Computed values

Task: estimate the DD-r2SCAN result for Ag$_{Al}$ in wurtzite aluminium nitride (in its lowest form at each charge) (remark: not checked against measurements).
Answer: lowest principal value of the force dipole tensor at defect charge q = 0 (positive when it dilates the crystal) 10.2 eV, median of the three elastic dipole tensor eigenvalues for the defect with charge 0 (positive when the crystal tends to expand) 10.5 eV and elastic dipole tensor, max. principal value (q = 0, > 0 for expansion) 15.7 eV

Q: What does DFT (r2SCAN) give for F on O's site next to N on O's site in monoclinic ZrO2 in P21/c (in its lowest form at each charge) (remark: the pair may not be bound; the supercell may bias an open shell's anisotropy; not checked against measurements)?
A: The lowest of the three principal elastic dipole components, charge +3, Fermi level pinned to the VBM (positive = lattice dilation) is -1.4 eV, the middle principal elastic dipole moment at charge +3, Fermi level at VBM (sign convention: positive expands the crystal) is 8.3 eV and the largest elastic dipole eigenvalue at charge +3, Fermi energy at the valence-band maximum (positive if the lattice expands) is 10.8 eV.

Q: What does RPBE give for a nearest-neighbor Va$_{Al}$–Mn$_{Al}$ pair in α-aluminium (in the lowest form on its migration path) (remark: a rival form or path lies close; the same calculation in PBEsol missed its lab check)?
A: The P$_{min}$, lowest principal value of the elastic dipole tensor P$_{ij}$ (P > 0 for expansion) is -6.2 eV, the second-largest principal component of the elastic dipole tensor (positive if the defect expands the lattice) is -6.2 eV and the highest principal component of the elastic dipole tensor, P$_{max}$ (positive for expansion of the host) is -5.7 eV.

Task: estimate the hybrid DFT (HSE06) result for Ca$_{i}$ in 4H-carborundum (in the lowest form on its migration path) (remark: a rival form or path lies close; not checked against measurements).
Answer: lowest of the three principal elastic dipole components, charge +2, Fermi level pinned to the VBM (positive = lattice dilation) 18.4 eV, middle principal elastic dipole moment at charge +2, Fermi level at VBM (sign convention: positive expands the crystal) 32.4 eV and largest elastic dipole eigenvalue at charge +2, Fermi energy at the valence-band maximum (positive if the lattice expands) 32.4 eV